First-principles data

At the MACE-MPA-0 (machine-learned potential) level, Ga$_{4}$PAsSb$_{2}$ in Cm, No. 8 shows a shear modulus (Hill average) of 30.35 GPa, a Young's modulus (Hill average) of 77.01 GPa, a Poisson's ratio (Hill average) of 0.269, a Vickers hardness (empirical estimate) of 4.582 GPa, a longitudinal speed of sound in a polycrystal of 4.353 km/s and a transverse speed of sound in a polycrystal of 2.447 km/s.

At the PET-OMat-S (machine-learned potential) level, Pt7Ag in Fm-3m shows a longitudinal speed of sound in a polycrystal of 3.916 km/s, a transverse speed of sound in a polycrystal of 1.691 km/s and an elastic Debye temperature of 226.9 K.